First-principles data

Formula, Symmetry, Theory, Remark, Result
europium sulfide EuS, Fm-3m, PBEsol, doubtful, density of states within about 0.2 eV of the Fermi level 0.804 states/eV per atom; spin polarisation near the Fermi level 81.65 %
intermetallic CaMg4Sc, P-6m2, PET-OMat-S (machine-learned potential), -, shear modulus (Hill average) 18.09 GPa; Young's modulus (Hill average) 46.36 GPa; elastic constant C11 64.26 GPa; elastic constant C12 24.42 GPa; elastic constant C13 20.44 GPa; elastic constant C33 59.53 GPa